Simulation summary

| Formula | Space group | Case | Functional | Remark | Result | experiment |
|---|---|---|---|---|---|---|
| Gd3NSe3 | Pnma | - | r2SCAN | the magnetic order is undecided | largest atomic moment 6.89 μB; magnetisation 0.49 T; lead of parallel spins over the best other order -3 meV per magnetic atom | - |
| Y6C3Te2 | C2/m, #12 | - | anisotropic Eliashberg theory in PBEsol | - | superconducting temperature by anisotropic Eliashberg theory 0.0 K | - |
| MnFe4Si3 | Amm2, #38 | (011)-oriented surface | r2SCAN | - | surface energy 2.06 J/m2 | - |
| Th3OsTe2 | Cmcm, #63 | spin-restricted | HSE06 | - | volume 30.7 Å³/atom | - |
| Zr4InC2 | Cmcm | - | fully quasi-harmonic phonons in HSE06 (with r²SCAN's k-mesh correction) | - | mean linear thermal expansion at 300 K in the full quasi-harmonic approximation by HSE06 6.9 10⁻⁶/K | - |
| LaMg2Bi2 | P-3m1, #164 | - | r²SCAN+rVV10 | - | bulk modulus 47 GPa | - |
| V2AgN | P63/mmc | - | r2SCAN | - | volume 12.4 Å³/atom | - |
| calcite-type ScBO3 | - | - | HSE06 | - | magnetic moment 0.00 μB/atom | - |
| β-GeS2 | P21/c, #14 | - | r²SCAN+rVV10 | - | bulk modulus 15 GPa | GeS2 (amorphous): bulk modulus = 13.5 GPa |
| CaNiGe2 | Cmcm, #63 | - | r2SCAN | - | formation energy -0.57 eV/atom | - |
| LaYAl4 | F-43m, #216 | (110)-oriented surface | r2SCAN | - | surface energy 1.21 J/m2 | - |
| NiGa2O4 | Imma | - | Boltzmann equation in the hybrid HSE06 | - | share of the lattice thermal conductivity that is tunnelling between modes at 300 K by the Boltzmann equation in HSE06 1.26 %; mean width of the phonons, as a share of their frequency, at 300 K by the Boltzmann equation in HSE06 1.11 % | - |